We ran HSE06 on a neutral Ag-on-Ta antisite (Ag_Ta) in TaCo4Ag intermetallic (F-43m, cubic) (24-site supercell, all Δμ = 0 relative to the elemental phases) (remark: doubtful: it includes the strain energy of another functional's geometry) and found that its E_form is 0.0 eV. When a neutral La-site vacancy (V_La) in LaMnRuP2 (lanthanum manganese ruthenium phosphide) (I-4m2, tetragonal) (25-site supercell, all Δμ = 0 relative to the elemental phases) is calculated with SevenNet-l3i5 (machine-learned potential), the E_form is 3.1 eV. We ran SevenNet-0 (machine-learned potential) on a neutral Be-site vacancy (V_Be) (site 2 of 3) in Be12Pd intermetallic (I4/mmm, tetragonal) (beryllium-rich, 52 atoms/cell) and found that its E_form is 0.3 eV. When a neutral Si-site vacancy (V_Si) in Pt5AgSi (platinum silver silicide) (P4/mmm, tetragonal) (28-site supercell, all Δμ = 0 relative to the elemental phases) is calculated with LDA (remark: doubtful: it includes the strain energy of another functional's geometry), the E_form is 4.4 eV.